Computed values

- α-cristobalite SiO2(101) surface with a single-silanol density of 4.9 nm⁻², reaction O-H* + Ir(EtCp)(cod) → O-Ir(cod)* + EtCpH (first ligand exchange; cod = 1,5-cyclooctadiene), surface supercell of 1.63 nm²: rev-vdW-DF2//r2SCAN+rVV10 (remark: not checked against measurements) adsorption energy before reaction (negative if bound) -0.80 eV, reaction energy (from the separated reactants to the separated products) 1.47 eV, reaction energy (from the separated reactants to the separated products, at the best site found) 0.79 eV, reaction energy (from the separated reactants to the adsorbed products, before desorption) 0.04 eV, desorption energy of the gaseous product 1.44 eV
- Si(111), with one H on each top Si atom, etch step (*Si)3Si• + HF(g) → (*Si)3SiF + H(g) (the dangling bond taking F from HF), 1.15 nm² cell: RPBE//r2SCAN+rVV10 (remark: not checked against measurements) adsorption energy before reaction (negative if bound) -0.03 eV, reaction energy (from the separated reactants to the separated products) 0.37 eV
- NH2/NH-terminated β-Si3N4(0001) (6.0 NH2 nm⁻², 6.0 NH nm⁻²), reaction N-H* + Zr(NEtMe)4 → N-Zr(NEtMe)3* + HNEtMe (first ligand exchange), surface supercell of 1.50 nm²: r2SCAN+rVV10 (remark: not checked against measurements) adsorption energy before reaction (negative if bound) -0.92 eV, reaction energy (from the separated reactants to the separated products) -0.58 eV, reaction energy (from the separated reactants to the separated products, at the best site found) -0.68 eV, reaction energy (from the separated reactants to the adsorbed products, before desorption) -0.53 eV
- GaN(0001), with OH on three in four of the top Ga atoms and H2O on the rest, reaction O-H* + MoO2Cl2 → O-MoO2Cl* + HCl (first ligand exchange), surface supercell of 1.05 nm²: ωB97M-V//r2SCAN+rVV10 (remark: not checked against measurements; other bonds change too; the polar slab has an unscreened field) adsorption energy before reaction (negative if bound) -1.22 eV, reaction energy (from the separated reactants to the separated products) -0.19 eV, reaction energy (from the separated reactants to the adsorbed products, before desorption) -0.54 eV, desorption energy of the gaseous product 0.34 eV
- H-terminated Ge(001)-(2×1), reaction GeH4(g) + H* → GeH3* + H2(g) (exchange with a surface group; the molecule's Ge atom gives one of its own H atoms to the leaving group, and takes the surface's) at a surface Ge atom, surface supercell of 2.56 nm²: ωB97M-V//r2SCAN+rVV10 (remark: not checked against measurements) adsorption energy before reaction (negative if bound) -0.28 eV, reaction energy (from the separated reactants to the separated products) -0.39 eV, reaction energy (from the separated reactants to the adsorbed products, before desorption) -0.48 eV, desorption energy of the gaseous product 0.10 eV
- H-covered 4H-SiC(000-1), reaction SiHCl(g) + H* → SiH2Cl* (insertion in a surface bond) at a surface C atom, 0.98 nm² cell: RPBE//r2SCAN+rVV10 (remark: not checked against measurements) adsorption energy before reaction (negative if bound) 0.08 eV, reaction energy (from the separated reactants to the product) -1.66 eV
- m-ZrO2(-111) surface hydroxylated with 4.5 bridge-bonded OH per nm², reaction O-H* + SiH2(NEt2)2 → O-SiH2(NEt2)* + HNEt2 (first ligand exchange), surface supercell of 1.33 nm²: ωB97M-V//r2SCAN+rVV10 (remark: not checked against measurements) adsorption energy before reaction (negative if bound) -2.01 eV, reaction energy (from the separated reactants to the separated products) -0.60 eV, reaction energy (from the separated reactants to the separated products, at the best site found) -1.47 eV
- H-covered GaP(001)-2×2, reaction PH3(g) + H* → PH2* + H2(g) (exchange with a surface group; the molecule's H atom bonds to the surface group's H atom, and the rest of the molecule stays on the surface) at a surface P atom, 1.18 nm² periodic cell with one H atom on every dimer: RPBE//r2SCAN+rVV10 (remark: not checked against measurements) adsorption energy before reaction (negative if bound) 0.17 eV, reaction energy (from the separated reactants to the separated products) 0.58 eV, reaction energy (from the separated reactants to the adsorbed products, before desorption) 0.58 eV, desorption energy of the gaseous product 0.00 eV